DFT results

| formula | symmetry | case | theory | surface energy [J/m2] |
|---|---|---|---|---|
| ZrW2 | Fd-3m | (111) surface | DFT (r2SCAN) | 3.25 |
| V$_6$CoIr | Pm$\bar{3}$ | (100) face | DFT (r2SCAN) | 3.02 |
| Ca$_2$Al$_3$Sn | R$\bar{3}$m | (0001) face | DFT (r2SCAN) | 0.77 |
| CaMgO$_2$ | Pmmn | (102) face | r2SCAN+rVV10 | 1.00 |